First-principles data

Co6WTa [P4/mmm, #123], uniaxial strain ε = -2.4% along [110] by DFT-PBE → average lateral strain 0.607 %
hafnium(IV) telluride (HfTe2) [P-3m1, #164], uniaxial strain ε = -1.5% along [1-100] by PBE+D3(BJ) → average lateral strain 0.284 %
Sn2CSi [P3m1], +2.4% uniaxial strain along [0001] by DFT-PBE → average lateral strain -0.554 %
chalcopyrite CGSe, uniaxial strain ε = +3% along [110] by DFT-PBEsol → average lateral strain -0.901 %
carborundum (SiC) [P-6m2, #187], uniaxial strain ε = -2% along [1-100] by r2SCAN+rVV10 → average lateral strain 0.336 %
WMo3N4 [P-3m1], -1.5% uniaxial strain along [0001] by DFT-r2SCAN → average lateral strain 0.393 %
AlCoTi4N2 [P-6m2, #187], uniaxial strain ε = -1.5% along [0001] by DFT-r2SCAN → average lateral strain 0.358 %
hcp Rh [P63/mmc], +1% uniaxial strain along [0001] by DFT-PBE → average lateral strain -0.312 %
tetragonal LaOBiS2, uniaxial strain ε = -0.75% along [110] by PBE+D3(BJ) → average lateral strain 0.195 %
SrCaSTe [R3m], +1% uniaxial strain along [0001] by DFT-PBE → average lateral strain -0.278 %
ZrHfSi2O8 [I-4m2, #119], uniaxial strain ε = +3% along [001] by DFT-PBE → average lateral strain -0.935 %
NiCo5Ta2Ti2 [P4mm, #99], uniaxial strain ε = -1% along [001] by DFT-PBEsol → average lateral strain 0.405 %
Ni6CoMn [P4/mmm, #123], uniaxial strain ε = +1.5% along [001] by DFT-PBE → average lateral strain -0.519 %
LiAgCl2 [R-3m, #166], uniaxial strain ε = -0.5% along [0001] by DFT-PBEsol → average lateral strain 0.205 %
Fe4Co3Ni [P4/mmm], +0.5% uniaxial strain along [110] by DFT-PBE → average lateral strain -0.217 %
Lu2Y2La2O9 [P3m1, #156], uniaxial strain ε = -2.4% along [0001] by DFT-r2SCAN → average lateral strain 0.645 %
silicon(IV) oxide (SiO2) [P6222, #180], uniaxial strain ε = +0.75% along [1-100] by DFT-r2SCAN → average lateral strain -0.244 %
AlGaN2 [P3m1, #156], uniaxial strain ε = +1.5% along [1-100] by DFT-PBEsol → average lateral strain -0.362 %
Ga3NO3 [R-3m], +2% uniaxial strain along [11-20] by DFT-PBE → average lateral strain -0.530 %
HgGeSb2 [R3m, #160], uniaxial strain ε = +0.8% along [0001] by DFT-PBEsol → average lateral strain -0.259 %
WNbS2Te2 [P3m1, #156], uniaxial strain ε = -1% along [1-100] by PBE+D3(BJ) → average lateral strain 0.160 %
V2CN [P-3m1], +2% uniaxial strain along [0001] by DFT-PBEsol → average lateral strain -0.565 %
ZnMgSe2 [R3m, #160], uniaxial strain ε = -1.5% along [0001] by DFT-PBEsol → average lateral strain 0.430 %
salt of tartar (K2CO3) [P63/mmc, #194], uniaxial strain ε = +3% along [0001] by DFT-PBE → average lateral strain -0.604 %
Sn3Ge5 [P3m1, #156], uniaxial strain ε = +1.5% along [11-20] by DFT-PBEsol → average lateral strain -0.439 %
AlInPAs [P3m1, #156], uniaxial strain ε = +1.5% along [11-20] by DFT-PBE → average lateral strain -0.380 %
BaFe2PAs [I4mm], +2.4% uniaxial strain along [110] by DFT-r2SCAN → average lateral strain -0.666 %
Mg2SSe [P3m1], +1% uniaxial strain along [0001] by DFT-PBEsol → average lateral strain -0.319 %
Al3NiPt [P3m1, #156], uniaxial strain ε = -0.8% along [1-100] by DFT-PBE → average lateral strain 0.217 %
HfSnO4 [P-421m, #113], uniaxial strain ε = -3% along [110] by DFT-r2SCAN → average lateral strain 0.504 %
Ga2CS [R3m], -1% uniaxial strain along [0001] by DFT-PBE → average lateral strain 0.117 %
NbHfSr2O6 [P4/mmm, #123], uniaxial strain ε = +1.5% along [110] by DFT (LDA) → average lateral strain -0.277 %